DFT (PBE) gives MnNiC2O6 [R-3] (remark: doubtful) a harmonic mean of the directional hole effective masses of 3.461 m₀.